2H-SnS2, free-standing 2D crystal, layer number N = 1 by PBE0@PBE → computed band gap 3.09 eV [expt.: SnS2 (P-3m1): band gap = 2.27 eV (monolayer)]